the gas-phase reaction NbCl4(hmds) → NbCl4 + hmds (hmds: bis(trimethylsilyl)amido) was studied in CCSD(T)//PBE0-D3(BJ) (remark: not checked against measurements), where its bond dissociation enthalpy, ΔH_298 equals 321.2 kJ/mol.

gaseous Mg(CF3)2⁺ (doublet, rearranged, cation of: bis(trifluoromethyl)magnesium) was studied in ωB97X-D3(BJ), where its ZPVE equals 0.702 eV.